At the CCSD(T)//ωB97X-D3(BJ) level, the gas-phase electron-impact dissociative ionization GeHF3 + e⁻ → H⁺ + GeF3 + 2e⁻ (remark: not checked against measurements) shows a thermochemical threshold energy at 0 K of 17.33 eV.
According to optB88-vdW//r²SCAN+rVV10, the reaction HfCp(NMe2)3 → C11H22HfN3* + H* (by C-H scission; HfCp(NMe2)3 = (cyclopentadienyl)tris(dimethylamido)hafnium) at a full inhibitor layer of bis(dimethylamino)dimethylsilane (bound by SiMe2(NMe2)2 → SiC6H17N2* + ½ H2; 1.9 per nm²), less one molecule per cell, on bare Ru(0001) (1.57 nm² cell) (remark: not checked against measurements) has a transition-state energy (relative to the separated reactants) of -1.08 eV, an activation barrier (from the adsorbed state) of 0.48 eV, a shift of the transition-state energy by the inhibitor (inhibited less uninhibited surface, each at its best site) of 1.10 eV and a reaction energy (from the separated reactants to the adsorbed products) of -1.87 eV.
At the optB88-vdW//rev-vdW-DF2 level, the reaction MoO2(acac)2(g) → Mo(s) + 2 C2H2(g) + 6 CO(g) + 5 H2(g) (acac: acetylacetonate) (remark: this method missed its lab check, putting depositions too far uphill) shows an electronic reaction energy of 15.02 eV, a reaction free energy with each gas at 1 bar (200 °C) of 5.06 eV, a reaction free energy with each gas at 1 bar (300 °C) of 3.32 eV and a reaction free energy with each gas at 1 bar (400 °C) of 1.58 eV.
At the HSE06 level, Mn on Mo's site beside a vacancy of Te in free-standing monolayer 2H-MoTe2 (remark: such values missed their lab check) shows a transition level above valence band (+1/0) of 0.15 eV, a transition level below conduction band (+1/0) of 1.42 eV, a transition level relative to the vacuum level (+1/0) of -5.06 eV, a transition level above valence band (0/-1) of 0.77 eV, a transition level below conduction band (0/-1) of 0.80 eV and a transition level relative to the vacuum level (0/-1) of -4.45 eV.
According to HSE06-D3(BJ)//r²SCAN+rVV10, the etch step (*O)3Si(OH) + H3PO4(g) → (*O)2Si(OH)(OPO(OH)2) + *OH (H3PO4 breaking the Si-O back bond) on a-SiO2 with 4.1 surface OH sites per nm² (at the silicon atom originally bound to oxygen at 1.59, 1.62, 1.64 and 1.65 Å, with the 1.65 Å bond being cleaved, 1.45 nm² slab model) (remark: one patch of a glass that a learned potential made; one site of one small amorphous model; the surface is metastable, as it has a lower form) has a calculated gap of the thin slab with its surface states (before the step) of 7.32 eV, a highest occupied level of the slab (before the step, relative to vacuum) of -9.09 eV, a lowest unoccupied level of the slab (before the step, relative to vacuum) of -1.78 eV, a calculated gap of the thin slab with its surface states (at the transition state) of 7.09 eV and a calculated gap of the thin slab with its surface states (with the products adsorbed) of 6.94 eV.
At the RPBE//rev-vdW-DF2 level, AlF3 adsorbed on W(110) (remark: the same calculation in rev-vdW-DF2 missed its lab check) shows an adsorption energy (negative if bound) of -1.31 eV and a formation energy (against Al(s), HF(g) and H2(g)) of -4.82 eV.
At the DD-PBE0 on HSE06 geometries level, the (F_O–F_i) defect complex in IGZO [P2/m] (Ga and Zn ordered in rows, charge +1, spin 1/2, on the O site with 2 Ga and 2 Zn at a mean 1.99 Å, about C1 symmetry, nucleus: Ga with 5 O at 1.89 to 2.09 Å, 3.5 Å from the atom with the most spin) shows a net spin on the atom (in its Voronoi cell) of -0.002 electrons.
According to r²SCAN+rVV10, Co_3 cluster adsorbed on bare tetragonal W2N(001) adopting the β-Mo2N structure (most stable isomer identified, with any surface reaction) (remark: this method missed its lab check; it reacts with the surface, and a lower structure may well be missing; the slab's magnetism may be an artefact; its magnetic state differs between methods; the surface is metastable, as it has a lower form; the reference is hcp Co, though this method puts fcc lower) has an energy per atom relative to the bulk metal of -0.24 eV.